DFT results

Formula	Symmetry	Functional	Result
C6H7ClINO4	P-1	r2SCAN+rVV10	calculated direct gap E_g^dir 3.93 eV; calculated electronic band gap E_g with SOC included 3.70 eV
Ca2LaZn3	Cmmm	r2SCAN	imaginary part of the interband dielectric function at 3 eV 6.2; imaginary part of the interband dielectric function at 5 eV 4.0
C12H8CuN4O2	P-1	r2SCAN+rVV10	net magnetization 0.04 μ_B/atom
Fe2MnAl	F-43m	r2SCAN	reflectivity at 450 nm 45 %; reflectivity at 550 nm 50 %; reflectivity at 633 nm 52 %; reflectivity at 650 nm 52 %